Calculated properties

Pd₆InSb (P4/mmm), neutral antimony vacancy (V_Sb), 32-atom supercell, elemental reference states; r2SCAN; energy of formation: 3.36 eV
Rh₃NiB₂ (C2/m), neutral nickel vacancy (V_Ni), 36 atoms per supercell; r2SCAN; average DOS within approximately ±0.4 eV of the Fermi level: 0.603 states/eV per atom
(100) LaTiGe surface (P4/nmm), slab thickness = 6.2 Å; r2SCAN (remark: doubtful: it includes the strain energy of another functional's geometry); surface energy σ: 1.31 J m-2
(100) PdCo₂Ge₂ surface (P4/mbm), slab thickness = 10.2 Å; PBEsol; surface energy σ: 2.02 J m-2